Simulation summary

Within r²SCAN, Ag1 B1 Rh2 [R3m, no. 160] is found to have an electrons per atom (filled shells, Rh 4d) of 8.3, a band centre from the Fermi level (filled shells, Rh 4d) of -2.67 eV, an electrons per atom (filled shells, Ag 4d) of 9.8, a band centre from the Fermi level (filled shells, Ag 4d) of -4.32 eV, an electrons per atom (filled shells, B 2p) of 2.2 and a band centre from the Fermi level (filled shells, B 2p) of -4.90 eV.
Within r²SCAN, La4Au2N [I4/mmm] is found to have an electrons per atom (filled shells, N 2p) of 3.9 and a band centre from the Fermi level (filled shells, N 2p) of -2.93 eV.
Co1 Nb1 Ni2 [P4/mmm, no. 123] was studied in r²SCAN, where its electrons per atom (filled shells, Nb 4d) equals 4.4, its band centre from the Fermi level (filled shells, Nb 4d) equals -3.88 eV, its electrons per atom (filled shells, Co 3d) equals 7.9, its band centre from the Fermi level (filled shells, Co 3d) equals -2.28 eV, its electrons per atom (filled shells, Ni 3d) equals 8.8 and its band centre from the Fermi level (filled shells, Ni 3d) equals -2.70 eV.
Within r²SCAN, Sr2Fe2Si2C [C2/m] is found to have an electrons per atom (filled shells, Fe 3d) of 6.9, a band centre from the Fermi level (filled shells, Fe 3d) of -2.19 eV, an electrons per atom (filled shells, Si 3p) of 3.3, a band centre from the Fermi level (filled shells, Si 3p) of -2.48 eV, an electrons per atom (filled shells, C 2p) of 3.4 and a band centre from the Fermi level (filled shells, C 2p) of -3.15 eV.
Within r²SCAN, Bi1 Ca1 In2 O6 [R3, no. 146] is found to have an electrons per atom (filled shells, In 5p) of 0.7, a band centre from the valence band top (filled shells, In 5p) of -3.77 eV, an electrons per atom (filled shells, O 2p) of 5.0 and a band centre from the valence band top (filled shells, O 2p) of -2.78 eV.
Within r²SCAN, B4 Rh1 Zr1 [Pbam, no. 55] is found to have an electrons per atom (filled shells, Zr 4d) of 2.8, a band centre from the Fermi level (filled shells, Zr 4d) of -4.17 eV, an electrons per atom (filled shells, Rh 4d) of 8.0, a band centre from the Fermi level (filled shells, Rh 4d) of -4.32 eV, an electrons per atom (filled shells, B 2p) of 2.5 and a band centre from the Fermi level (filled shells, B 2p) of -5.62 eV.
Within r²SCAN, Ac2 Cu1 O1 P2 [C2/m, no. 12] is found to have an electrons per atom (filled shells, P 3p) of 3.7, a band centre from the valence band top (filled shells, P 3p) of -2.84 eV, an electrons per atom (filled shells, O 2p) of 4.6 and a band centre from the valence band top (filled shells, O 2p) of -4.13 eV.
Sb2 Sr3 [P-3m1, no. 164] was studied in r2SCAN+rVV10, where its electrons per atom (filled shells, Sb 5s) equals 1.8, its band centre from the valence band top (filled shells, Sb 5s) equals -8.45 eV, its electrons per atom (filled shells, Sb 5p) equals 5.0 and its band centre from the valence band top (filled shells, Sb 5p) equals -1.59 eV.
Pd20 Te7 [R-3, no. 148] was studied in r²SCAN, where its electrons per atom (filled shells, Pd 4d) equals 9.4, its band centre from the Fermi level (filled shells, Pd 4d) equals -2.80 eV, its electrons per atom (filled shells, Te 5s) equals 1.7, its band centre from the Fermi level (filled shells, Te 5s) equals -12.70 eV, its electrons per atom (filled shells, Te 5p) equals 3.9 and its band centre from the Fermi level (filled shells, Te 5p) equals -5.18 eV.
Al6 Ca1 Mg2 O12 [P-6, no. 174] was studied in r²SCAN, where its electrons per atom (filled shells, Al 3p) equals 0.7, its band centre from the valence band top (filled shells, Al 3p) equals -3.69 eV, its electrons per atom (filled shells, O 2p) equals 5.2 and its band centre from the valence band top (filled shells, O 2p) equals -2.43 eV.
CuScSnTe3 [C2/m] was studied in r2SCAN+rVV10, where its electrons per atom (filled shells, Cu 3d) equals 9.8, its band centre from the valence band top (filled shells, Cu 3d) equals -2.56 eV, its electrons per atom (filled shells, Sc 3d) equals 1.7, its band centre from the valence band top (filled shells, Sc 3d) equals -2.73 eV, its electrons per atom (filled shells, Sn 5s) equals 1.9 and its band centre from the valence band top (filled shells, Sn 5s) equals -6.48 eV.
Within r2SCAN+rVV10, Br1 I2 Li2 Na1 [Cmc2_1, no. 36] is found to have an electrons per atom (filled shells, I 5p) of 5.7, a band centre from the valence band top (filled shells, I 5p) of -0.74 eV, an electrons per atom (filled shells, Br 4p) of 5.8 and a band centre from the valence band top (filled shells, Br 4p) of -1.57 eV.
Within r2SCAN+U, Rb6PuI8 [R-3] is found to have an electrons per atom (filled shells, Rb 4p) of 6.0, a band centre from the valence band top (filled shells, Rb 4p) of -12.96 eV, an electrons per atom (filled shells, Pu 6d) of 1.5, an electrons per atom (filled shells, Pu 5f) of 6.0, a band centre from the valence band top (filled shells, Pu 5f) of -0.33 eV and an electrons per atom (filled shells, I 5p) of 5.6.
Within r²SCAN, Cu4 Ho3 Sn4 [C2/m, no. 12] is found to have an electrons per atom (filled shells, Ho 5d) of 2.3, a band centre from the Fermi level (filled shells, Ho 5d) of -2.46 eV, an electrons per atom (filled shells, Cu 3d) of 9.7, a band centre from the Fermi level (filled shells, Cu 3d) of -3.23 eV, an electrons per atom (filled shells, Sn 5s) of 1.4 and a band centre from the Fermi level (filled shells, Sn 5s) of -7.96 eV.
Al3 C3 Sc1 [P6_3/mmc, no. 194] was studied in r²SCAN, where its electrons per atom (filled shells, Sc 3d) equals 1.7, its band centre from the valence band top (filled shells, Sc 3d) equals -3.39 eV, its electrons per atom (filled shells, Al 3p) equals 1.6, its electrons per atom (filled shells, C 2p) equals 3.8 and its band centre from the valence band top (filled shells, C 2p) equals -3.23 eV.
Within r2SCAN+rVV10, Cs2 Te3 Ti1 [Cmcm, no. 63] is found to have an electrons per atom (filled shells, Cs 5p) of 6.0, a band centre from the valence band top (filled shells, Cs 5p) of -8.86 eV, an electrons per atom (filled shells, Ti 3d) of 2.7, a band centre from the valence band top (filled shells, Ti 3d) of -1.94 eV, an electrons per atom (filled shells, Te 5s) of 1.8 and a band centre from the valence band top (filled shells, Te 5s) of -10.47 eV.